Calculated properties

r²SCAN predicts that CaSiN2 (space group I-42d) (at 15 GPa) has a length of lattice vector a of 5.171 Å, a cell length c of 6.535 Å, a density of 3.656 g/cm³, an avg. NN distance r_NN of 1.881 Å and a mean Ca-site bond distance (CN = 4) of 2.356 Å.
HSE predicts that PbGeSi4 (space group Cm) has a length of lattice vector a of 13.33 Å, a unit-cell edge length b of 4.023 Å, a cell length c of 5.726 Å, a density of 4.691 g/cm³, an avg. NN distance r_NN of 2.403 Å and an average distance from Pb to its 4 nearest neighbors of 2.645 Å.
r²SCAN gives CsHgF (space group P4/nmm) a length of lattice vector a of 4.194 Å, a cell length c of 10.08 Å, a density of 6.604 g/cm³ and an avg. NN distance r_NN of 2.935 Å.
r²SCAN predicts that Mg2Y6Ga3Si (space group I4mm) has a length of lattice vector a of 5.138 Å, a cell length c of 21.77 Å, a density of 4.733 g/cm³, an avg. NN distance r_NN of 3.096 Å, a shortest center-to-vertex distance in the Y coordination polyhedron of 3.044 Å and a distance from yttrium to the furthest atom in its first coordination sphere of 3.633 Å.
r²SCAN predicts that HfZrNbN2 (space group R3m) has a length of lattice vector a of 3.191 Å, a cell length c of 23.00 Å, a density of 9.595 g/cm³ and an avg. NN distance r_NN of 2.236 Å.
r2SCAN+D3(BJ) predicts that TaWS3Te (space group P3m1) has a length of lattice vector a of 3.334 Å, a cell length c of 12.64 Å, a density of 8.032 g/cm³ and an avg. NN distance r_NN of 2.490 Å.
GGA-PBEsol gives ScInZnSe3 (space group Cmcm) a length of lattice vector a of 3.883 Å, a unit-cell edge length b of 14.14 Å, a cell length c of 10.21 Å, a density of 5.473 g/cm³ and an avg. NN distance r_NN of 2.610 Å.
GGA-PBEsol predicts that ordered Ge0.25Si0.75 (space group P-4m2) (at 6 GPa) has a length of lattice vector a of 3.813 Å, a cell length c of 5.380 Å, a density of 3.330 g/cm³, an avg. NN distance r_NN of 2.325 Å, a shortest center-to-vertex distance in the Si coordination polyhedron of 2.316 Å and a distance from silicon to the furthest atom in its first coordination sphere of 2.351 Å.